| compound | case | functional | remark | result |
|---|---|---|---|---|
| Bi adatom on free-standing monolayer GaSe | - | HSE06 hybrid DFT | not checked against measurements | energy of formation when neutral, from solid bismuth 2.26 eV |
| bare Cu(111) | reaction HfCp(NMe2)3 → C11H22HfN3* + H* (by C-H scission; HfCp(NMe2)3 = (cyclopentadienyl)tris(dimethylamido)hafnium) at a full inhibitor layer of hexafluoroacetylacetone (enol) (bound by Hhfac → C5HO2F6* + ½ H2; 2.7 per nm²), less one molecule per cell,, 1.48 nm² cell, gas at 10 Pa | transition-state theory on optB88-vdW//r²SCAN+rVV10 | not checked against measurements; a product has no bond to the surface, and might desorb; an unconfirmed saddle; assumes that the H is carried off; the inhibitors move aside, over an unknown barrier; with estimated vibrations | log10 of the net rate per site in s⁻¹ at 150 °C, for this reaction in the absence of competing ones 4.1; log10 of the net rate per site in s⁻¹ at 250 °C, for this reaction in the absence of competing ones 4.1; log10 of the net rate per site in s⁻¹ at 350 °C, for this reaction in the absence of competing ones 3.9 |
| NH2/NH-terminated β-Si3N4(0001) with 6.0 NH2 nm⁻² and 6.0 NH nm⁻² | Hf atom (in Cl2H3HfN2; bonded to 2 N and 2 Cl, and to 4 N of the surface) of the adsorbed product of the step N-HfCl3* + N2H4 → N-HfCl2(NHNH2)* + HCl (earlier: HfCl4 binds at N-H and loses Cl as HCl), surface coverage 0.67 nm⁻² | HSE06 ΔSCF on r²SCAN+rVV10 geometries | its lab check passed, but had no case like this; its calibration, in a metal, may not carry over; the product may have lower forms; less sure for a transition metal in a compound | binding energy Eb of the hafnium 4f7/2 level with respect to the vacuum level of the surface without adsorbates (calibrated to one measured line) 19.96 eV |
| H adatom on Rh(111) precovered with 12.7 H atoms per nm² | A = 1.57 nm² | rev-vdW-DF2 | this method missed its lab check on clean surfaces | formation energy relative to H2(g) -0.46 eV |